Simulation summary

- Ge3O9Sb2, isolated sheet: LDA electron affinity χ 2.54 eV
- S4Se2Sn3, isolated sheet: PBE electron affinity χ 5.12 eV
- S3Sb4SeTe2, isolated sheet, +2.4% uniaxial strain in its plane, at right angles to a shortest lattice vector, other dimensions held: LDA (remark: doubtful) electron affinity χ 4.95 eV
- MgI2, sheet, +1.6% uniaxial strain in its plane, at right angles to a shortest lattice vector, other dimensions held: PBEsol electron affinity χ 2.84 eV
- TiBr3, sheet, +1.5% uniaxial strain along a shortest lattice vector, other dimensions held: r2SCAN electron affinity χ 5.11 eV
- GeS4Sb2, isolated sheet, -0.5% biaxial strain in its plane: vdW-DF-cx (remark: doubtful) electron affinity χ 5.77 eV
- PbSe, isolated sheet, +1% biaxial strain in its plane: LAK electron affinity χ 2.73 eV
- MoS2, sheet, on the lattice of MoSe2: HSE03 electron affinity χ 4.78 eV
- GeSe, sheet, +3% biaxial strain in its plane: MS2 electron affinity χ 3.56 eV
- BiSbTe3, isolated sheet: PBE0@PBE (remark: doubtful) electron affinity χ 4.05 eV
- ZrPtS2Se2, sheet: HSE06@PBE (remark: doubtful) electron affinity χ 5.03 eV
- In6TeSSe4, sheet: PBEsol (remark: doubtful) electron affinity χ 4.21 eV
- Pt2S2Se4Ti, isolated sheet, -2% uniaxial strain along a shortest lattice vector: SCAN (remark: doubtful) electron affinity χ 4.88 eV
- Al2SeTe, isolated sheet, -1% biaxial strain in its plane: PBEsol electron affinity χ 3.79 eV
- BiCdClS2, isolated sheet: HSE06@PBE electron affinity χ 4.37 eV
- MoSe2, sheet, -3% biaxial strain in its plane: PBE electron affinity χ 3.74 eV
- Ge2SSe, isolated sheet, +0.5% uniaxial strain in its plane, at right angles to a shortest lattice vector: PBEsol electron affinity χ 3.40 eV
- HfSe2, isolated sheet, +4% biaxial strain in its plane: PBE electron affinity χ 4.76 eV
- Sc2SeTe2, sheet: PBEsol (remark: doubtful) electron affinity χ 4.70 eV
- WMoO6, sheet, -1% biaxial strain in its plane: LDA (remark: doubtful) electron affinity χ 8.87 eV
- CaCdCl4, sheet, +3% uniaxial strain in its plane, at right angles to a shortest lattice vector, other dimensions held: RPBE electron affinity χ 4.10 eV
- Cl6FeSc, isolated sheet, +2% biaxial strain in its plane: rSCAN electron affinity χ 6.41 eV
- In2SSe, isolated sheet: PBEsol electron affinity χ 4.43 eV
- WS2, sheet, +0.8% biaxial strain in its plane: PBE electron affinity χ 4.05 eV
- GaInS2, isolated sheet, +0.5% biaxial strain in its plane: optB86b-vdW (remark: doubtful) electron affinity χ 4.81 eV
- WSSe, sheet, +0.8% biaxial strain in its plane: r2SCAN (remark: doubtful) electron affinity χ 4.36 eV
- AsN2Sb, isolated sheet: PBE electron affinity χ 3.02 eV
- BiSbS3, sheet: PBE0@PBE electron affinity χ 4.82 eV
- GaIn2SSe2, isolated sheet, +1.5% uniaxial strain along a shortest lattice vector, other dimensions held: PBEsol electron affinity χ 4.54 eV
- Al5Ga3Se4Te4, isolated sheet, +0.8% biaxial strain in its plane: HSE06@PBE (remark: doubtful) electron affinity χ 3.59 eV
- Bi2InSbTe6, isolated sheet: PBE+D3(BJ) (remark: doubtful) electron affinity χ 4.87 eV
- In2SeTe, isolated sheet, -2% uniaxial strain in its plane, at right angles to a shortest lattice vector: PBEsol (remark: doubtful) electron affinity χ 4.12 eV